Simulation summary

When a P atom (bonded to 3 F and Ni; one of 4 alike) of gaseous tetrakis(trifluorophosphine)nickel (Ni(PF3)4) (isolated molecular species) is calculated with r²SCAN+rVV10, the phosphorus–fluorine bond length is 1.56 angstrom and the phosphorus–nickel bond length is 2.07 angstrom. We ran r²SCAN+rVV10 on a P atom (bonded to 3 F and Pt; one of 4 alike) of gaseous tetrakis(trifluorophosphine)platinum (Pt(PF3)4) (isolated molecule) and found that its phosphorus–fluorine bond length is 1.56 angstrom and its phosphorus–platinum bond length is 2.22 angstrom.